compound  case  theory  remark  initial-state In 1s binding-energy shift (relative to its element's mean in the defect-free film) [eV]  initial-state In 1s binding-energy shift (relative to the same atom without the defect) [eV]
amorphous InGaZnO4  In atom (neighbours O at 2.06, 2.08, 2.19 and 2.27 Å; H at 1.85 Å; nearest metal In at 3.13 Å; 1.85 Å from the defect) at an O vacancy holding two H (charge +2; as one H on metal and a hydroxyl; the missing O was bonded to 2 In and 1 Zn; nearest metals In at 2.0 Å, In at 2.3 Å, Zn at 2.7 Å, Ga at 3.4 Å and Ga at 3.6 Å)  r2SCAN  not checked against measurements; a learned potential made the glass; the structure isn't a minimum in HSE06; without the cell's charged background, about 0.2 eV higher per unit of positive charge; with the core hole its sign may differ  0.66  0.80